HSEsol predicts that Li on Zn's site next to Zn on Ga's site in InGaZnO4 in P2/m (with its cations ordered, in its lowest form at each charge) (remark: not checked against measurements) has a V_rel (q = +1, EF = VBM) of 3.0 Å3 and an Ω_rel for q = +1 with EF at the conduction-band minimum of 6.6 Å3.

DD-r²SCAN gives an interstitial H atom in monoclinic HfO2 in P2_1/c, no. 14 (in its lowest form at each charge) (remark: not checked against measurements) a V_rel (q = +1, EF = VBM) of -0.4 Å3, an Ω_rel for q = +1 with EF at the conduction-band minimum of 0.8 Å3, a linear strain dependence of the formation energy under in-plane biaxial tension on (001), defect charge +1, Fermi level pinned at the valence band edge of -34 meV/% and a ∂E_form/∂ε for [100] uniaxial loading with free lateral relaxation, tensile strain positive, charge +1, Fermi energy at the VBM of 30 meV/%.

HSE06 hybrid DFT predicts that B on C's site next to O on C's site in 4H-SiC in P63mc (in its lowest form at each charge) (remark: not checked against measurements) has a V_rel (q = -1, EF = VBM) of 7.6 Å3, an Ω_rel for q = -1 with EF at the conduction-band minimum of 7.2 Å3, a linear strain dependence of the formation energy under in-plane biaxial tension on (001), defect charge -1, Fermi level pinned at the valence band edge of -118 meV/%, a lowest slope of formation energy vs. tensile strain among defect orientations, uniaxial stress along [100], charge -1, Fermi level at the valence band maximum of -128 meV/% and a strain coefficient of the formation energy (tension positive) for uniaxial loading along [100] with free lateral relaxation, most positive over orientations, charge -1, Fermi level at EV of 108 meV/%.

HSE06 hybrid DFT predicts that the F vacancy in alpha-CaF2 (in its lowest form at each charge) (remark: not checked against measurements) has a V_rel (q = 0) of 1.1 Å3.

r2SCAN meta-GGA predicts that the Mo vacancy in tetragonal Mo5Si3 in I4/mcm, no. 140 (the 16k Mo site) has a ΔV_rel, 192-site supercell of -3.7 Å3 and a vacancy-to-nearest-Si distance of 2.41 Å.

r2SCAN meta-GGA gives a Cr-on-Ni substitution in cubic NiSi2 in Fm-3m, no. 225 (remark: not checked against measurements) a defect relaxation volume of -2.5 Å3, a biaxial strain coefficient of the formation energy, (001) plane, tensile strain positive of 16 meV/% and a formation energy change per unit tensile strain under [100] uniaxial stress of 5 meV/%.

r2SCAN meta-GGA predicts that the vanadium self-interstitial in hexagonal VSi2 in P6_222, no. 180 (remark: a host atom left its site as it relaxed) has a ΔV_rel, 243-site supercell of 22.0 Å3, a d_min(defect–Si) of 2.08 Å and a QTAIM charge of the V defect atom of 0.08 e.

DFT (PBEsol) gives the Ga–vacancy pair in bcc Mo (in the lowest form on its migration path) (remark: this method missed its lab check) a defect relaxation volume of -7.0 Å3.

r2SCAN meta-GGA predicts that off-center Cl on Pd's site in PdSi in Pnma has a ΔV_rel, 192-site supercell of 12.8 Å3, a d_min(defect–Si) of 2.30 Å, an off-center displacement of the Cl defect atom of 0.89 Å and a QTAIM charge of the Cl defect atom of -0.92 e.

HSE06 hybrid DFT gives interstitial Mo in wurtzite GaN in P63mc (in its lowest form at each charge) (remark: not checked against measurements) a V_rel (q = +2, EF = VBM) of 17.7 Å3, an Ω_rel for q = +2 with EF at the conduction-band minimum of 29.9 Å3, a linear strain dependence of the formation energy under in-plane biaxial tension on (001), defect charge +2, Fermi level pinned at the valence band edge of -423 meV/%, a lowest slope of formation energy vs. tensile strain among defect orientations, uniaxial stress along [100], charge +2, Fermi level at the valence band maximum of -185 meV/% and a strain coefficient of the formation energy (tension positive) for uniaxial loading along [100] with free lateral relaxation, most positive over orientations, charge +2, Fermi level at EV of -123 meV/%.

r2SCAN meta-GGA predicts that O hopping between interstitial positions in orthorhombic TiSi in Pnma, no. 62 (at the highest saddle for diffusion in three dimensions, O next to 1 Si and 2 Ti) (remark: rough, from a coarse k-mesh) has a defect relaxation volume of 11.9 Å3.

r2SCAN meta-GGA predicts that an interstitial K atom in cubic C in Fd-3m, no. 227 (in the lowest form on its migration path) (remark: this method missed its lab check) has a V_rel (q = +1, EF = VBM) of 18.7 Å3 and an Ω_rel for q = +1 with EF at the conduction-band minimum of 19.5 Å3.

RPBE gives an interstitial He atom in bcc W (in the lowest form on its migration path) (remark: the same calculation in PBEsol missed its lab check) a defect relaxation volume of 6.0 Å3.

r2SCAN meta-GGA predicts that a P-on-Ge substitution next to an interstitial F atom in zincblende Si0.5Ge0.5 in F-43m, no. 216 (an ordered alloy, in its lowest form at each charge) (remark: not checked against measurements) has a V_rel (q = 0) of 2.8 Å3, a dE_f/dε for biaxial strain in the (001) plane, tension positive, q = 0 of -19 meV/%, a rate of change of the formation energy with uniaxial-stress tensile strain along [110], q = 0, lowest value over orientations of -10 meV/% and a dE_f/dε for uniaxial stress ∥ [110] (ε > 0 in tension, q = 0, max. over orientations) of -9 meV/%.

r2SCAN meta-GGA predicts that the Si self-interstitial in orthorhombic Ru2Si in Pnma, no. 62 (remark: a host atom left its site as it relaxed; may depend on the cell's size) has a ΔV_rel, 192-site supercell of 18.2 Å3, a d_min(defect–Ru) of 2.16 Å and a QTAIM charge of the Si defect atom of 1.49 e.

RPBE predicts that the Ru–vacancy pair in cubic Cu in Fm-3m, no. 225 (in the lowest form on its migration path) (remark: a rival form or path lies close; the same calculation in PBEsol missed its lab check) has a defect relaxation volume of -1.5 Å3.

DD-r²SCAN predicts that a C-on-B substitution next to the B vacancy in cubic BN in F-43m, no. 216 (in its lowest form at each charge) (remark: not checked against measurements) has a V_rel (q = -1, EF = VBM) of 0.4 Å3, an Ω_rel for q = -1 with EF at the conduction-band minimum of -0.2 Å3, a minimum dE_f/dε over defect orientations for biaxial tensile strain in the (001) plane, q = -1, EF at the VBM of -59 meV/%, a biaxial strain coefficient of the defect formation energy ((001) plane, tensile positive), highest value over all orientations, charge state -1, Fermi energy at the valence-band edge of 6 meV/%, a lowest slope of formation energy vs. tensile strain among defect orientations, uniaxial stress along [110], charge -1, Fermi level at the valence band maximum of -40 meV/% and a strain coefficient of the formation energy (tension positive) for uniaxial loading along [110] with free lateral relaxation, most positive over orientations, charge -1, Fermi level at EV of 36 meV/%.

DD-r²SCAN gives the O vacancy next to an interstitial H atom in cubic Sc2O3 (in its lowest form at each charge) (remark: not checked against measurements) a V_rel (q = -1, EF = VBM) of 2.8 Å3, an Ω_rel for q = -1 with EF at the conduction-band minimum of 1.5 Å3, a minimum dE_f/dε over defect orientations for biaxial tensile strain in the (001) plane, q = -1, EF at the VBM of -63 meV/%, a biaxial strain coefficient of the defect formation energy ((001) plane, tensile positive), highest value over all orientations, charge state -1, Fermi energy at the valence-band edge of -12 meV/%, a lowest slope of formation energy vs. tensile strain among defect orientations, uniaxial stress along [110], charge -1, Fermi level at the valence band maximum of -38 meV/% and a strain coefficient of the formation energy (tension positive) for uniaxial loading along [110] with free lateral relaxation, most positive over orientations, charge -1, Fermi level at EV of -2 meV/%.

DD-r²SCAN predicts that a P-on-N substitution next to the N vacancy in wurtzite AlN (in the lowest form on its migration path) (remark: a rival form or path lies close; not checked against measurements) has a V_rel (q = +1, EF = VBM) of 13.7 Å3 and an Ω_rel for q = +1 with EF at the conduction-band minimum of 20.7 Å3.

r2SCAN meta-GGA predicts that a C-on-O substitution next to an interstitial Li atom in beta-Ga2O3 in C2/m, no. 12 (in its lowest form at each charge) (remark: not checked against measurements) has a V_rel (q = +1, EF = VBM) of 10.9 Å3, an Ω_rel for q = +1 with EF at the conduction-band minimum of 18.1 Å3, a linear strain dependence of the formation energy under in-plane biaxial tension on (001), defect charge +1, Fermi level pinned at the valence band edge of -362 meV/% and a ∂E_form/∂ε for [100] uniaxial loading with free lateral relaxation, tensile strain positive, charge +1, Fermi energy at the VBM of -174 meV/%.

r2SCAN meta-GGA gives off-center O_Os in tetragonal Os2Al3 in I4/mmm, no. 139 a ΔV_rel, 245-site supercell of 1.1 Å3, a d_min(defect–Al) of 1.78 Å, an off-center displacement of the O defect atom of 1.30 Å and a QTAIM charge of the O defect atom of -1.91 e.

HSE06 hybrid DFT gives B on Mg's site next to a vacancy of O in MgO in Fm-3m (in its lowest form at each charge) (remark: not checked against measurements) a V_rel (q = +1, EF = VBM) of 3.4 Å3, an Ω_rel for q = +1 with EF at the conduction-band minimum of 13.8 Å3, a minimum dE_f/dε over defect orientations for biaxial tensile strain in the (001) plane, q = +1, EF at the VBM of -53 meV/%, a biaxial strain coefficient of the defect formation energy ((001) plane, tensile positive), highest value over all orientations, charge state +1, Fermi energy at the valence-band edge of -41 meV/%, a lowest slope of formation energy vs. tensile strain among defect orientations, uniaxial stress along [110], charge +1, Fermi level at the valence band maximum of -51 meV/% and a strain coefficient of the formation energy (tension positive) for uniaxial loading along [110] with free lateral relaxation, most positive over orientations, charge +1, Fermi level at EV of 12 meV/%.

r2SCAN meta-GGA predicts that off-center N on Si's site in RhSi in Pnma has a ΔV_rel, 192-site supercell of -1.7 Å3, a d_min(defect–Si) of 1.87 Å, an off-center displacement of the N defect atom of 0.89 Å and a QTAIM charge of the N defect atom of -1.67 e.

HSEsol gives a N-on-O substitution next to an interstitial H atom in wurtzite ZnO in P6_3mc, no. 186 (in its lowest form at each charge) (remark: not checked against measurements) a V_rel (q = 0) of 2.8 Å3, a dE_f/dε for biaxial strain in the (001) plane, tension positive, q = 0 of 0 meV/%, a rate of change of the formation energy with uniaxial-stress tensile strain along [100], q = 0, lowest value over orientations of -27 meV/% and a dE_f/dε for uniaxial stress ∥ [100] (ε > 0 in tension, q = 0, max. over orientations) of 14 meV/%.

r2SCAN meta-GGA gives an interstitial H atom in fcc Ir in Fm-3m, no. 225 (in the lowest form on its migration path) (remark: the same calculation in PBEsol missed its lab check) a defect relaxation volume of 2.6 Å3.

RPBE predicts that a Zn-on-Co substitution in B20 CoSi in P2_13, no. 198 (remark: not checked against measurements) has a defect relaxation volume of 6.0 Å3, a biaxial strain coefficient of the formation energy, (001) plane, tensile strain positive of -93 meV/% and a formation energy change per unit tensile strain under [100] uniaxial stress of -33 meV/%.

HSE06 hybrid DFT predicts that a vacancy of Si in diamond cubic Si in Fd-3m (in its lowest form at each charge) has a V_rel (q = +2, EF = VBM) of -3.4 Å3, an Ω_rel for q = +2 with EF at the conduction-band minimum of -9.1 Å3, a linear strain dependence of the formation energy under in-plane biaxial tension on (001), defect charge +2, Fermi level pinned at the valence band edge of 26 meV/% and a ∂E_form/∂ε for [110] uniaxial loading with free lateral relaxation, tensile strain positive, charge +2, Fermi energy at the VBM of 12 meV/%.

DFT (PBEsol) gives Mn at a substitutional site in α-Co (remark: the same calculation in RPBE missed its lab check) a defect relaxation volume of -0.7 Å3, a biaxial strain coefficient of the formation energy, (001) plane, tensile strain positive of -7 meV/% and a formation energy change per unit tensile strain under [100] uniaxial stress of -2 meV/%.

r2SCAN meta-GGA gives Pt on Al's site in PtAl in P213 a ΔV_rel, 216-site supercell of 4.3 Å3, a d_min(defect–Pt) of 2.73 Å and a QTAIM charge of the Pt defect atom of -0.65 e.

DD-r²SCAN gives a F-on-O substitution in low quartz (SiO2) (in its lowest form at each charge) (remark: not checked against measurements) a V_rel (q = -1, EF = VBM) of -0.3 Å3, an Ω_rel for q = -1 with EF at the conduction-band minimum of -20.9 Å3, a linear strain dependence of the formation energy under in-plane biaxial tension on (001), defect charge -1, Fermi level pinned at the valence band edge of -12 meV/%, a lowest slope of formation energy vs. tensile strain among defect orientations, uniaxial stress along [100], charge -1, Fermi level at the valence band maximum of -18 meV/% and a strain coefficient of the formation energy (tension positive) for uniaxial loading along [100] with free lateral relaxation, most positive over orientations, charge -1, Fermi level at EV of 8 meV/%.

HSE06 hybrid DFT gives a Ti-on-Ga substitution next to the Ga vacancy in cubic GaAs (in the lowest form on its migration path) (remark: a rival form or path lies close; the same calculation in r2SCAN missed its lab check) a V_rel (q = -2, EF = VBM) of -10.1 Å3 and an Ω_rel for q = -2 with EF at the conduction-band minimum of -47.6 Å3.

r²SCAN (VASP) gives Tl solute atom at an B lattice site, coherent TB on (111), in cubic BAs in F-43m, no. 216 (a rotation twin, charge 0) a V_rel (far from the fault) of 25.6 Å3.